{"compound": "HfZr3C4", "space_group": "Pm-3m", "method": "r2SCAN", "closest Hf–C contact distance [angstrom]": 2.35, "closest Zr–C contact distance [angstrom]": 2.35}
{"compound": "Ag6CrSiO8", "space_group": "I41/amd", "method": "r2SCAN", "closest Si–O contact distance [angstrom]": 1.64, "closest Cr–O contact distance [angstrom]": 1.65, "closest Ag–O contact distance [angstrom]": 2.19}
{"compound": "SrRh2As2", "space_group": "P21/c", "method": "r2SCAN", "closest Rh–As contact distance [angstrom]": 2.39, "closest Sr–As contact distance [angstrom]": 3.19}
{"compound": "manganese gallium selenide", "space_group": "I-42m", "method": "r2SCAN", "closest Ga–Se contact distance [angstrom]": 2.43, "closest Mn–Se contact distance [angstrom]": 2.53}
{"compound": "fluorite neptunium dioxide", "method": "r2SCAN", "closest Np–O contact distance [angstrom]": 2.35}
{"compound": "CoNi3Si4", "space_group": "P21/m", "method": "r2SCAN", "closest Co–Si contact distance [angstrom]": 2.23, "closest Ni–Si contact distance [angstrom]": 2.26}
{"compound": "Mo3Te2Se4", "space_group": "P-6m2", "method": "r²SCAN+rVV10", "closest Mo–Se contact distance [angstrom]": 2.54, "closest Mo–Te contact distance [angstrom]": 2.69}
{"compound": "Ca2NiF6", "space_group": "P42/mnm", "method": "r²SCAN+U", "closest Ni–F contact distance [angstrom]": 2.02, "closest Ca–F contact distance [angstrom]": 2.23}
{"compound": "SrAl2Se2S2", "space_group": "Cccm", "method": "r²SCAN+rVV10", "closest Al–S contact distance [angstrom]": 2.25, "closest Al–Se contact distance [angstrom]": 2.40, "closest Sr–S contact distance [angstrom]": 3.18}
{"compound": "LaRh2P2", "space_group": "P4/nmm", "method": "r2SCAN", "closest Rh–P contact distance [angstrom]": 2.35, "closest La–P contact distance [angstrom]": 3.13}
{"compound": "Ba5(BO3)3(CN)", "space_group": "C2221", "method": "r2SCAN", "closest C–N contact distance [angstrom]": 1.17, "closest B–O contact distance [angstrom]": 1.38, "closest Ba–O contact distance [angstrom]": 2.56}
{"compound": "thorium oxytelluride", "space_group": "P4/nmm", "method": "r2SCAN", "closest Th–O contact distance [angstrom]": 2.41, "closest Th–Te contact distance [angstrom]": 3.29}
{"compound": "HgBeS2", "space_group": "I-42d", "method": "r2SCAN", "closest Be–S contact distance [angstrom]": 2.12, "closest Hg–S contact distance [angstrom]": 2.56}
{"compound": "Mg(NO3)2·2H2O", "space_group": "P21/c", "method": "r²SCAN+rVV10", "closest H–O contact distance [angstrom]": 0.97, "closest N–O contact distance [angstrom]": 1.24, "closest Mg–O contact distance [angstrom]": 2.04}
{"compound": "cubic perovskite BaOsO3", "method": "r2SCAN", "closest Os–O contact distance [angstrom]": 2.01, "closest Ba–O contact distance [angstrom]": 2.85}
{"compound": "ZnGaAlTe4", "space_group": "I-4", "method": "r²SCAN+rVV10", "closest Al–Te contact distance [angstrom]": 2.63, "closest Ga–Te contact distance [angstrom]": 2.63, "closest Zn–Te contact distance [angstrom]": 2.65}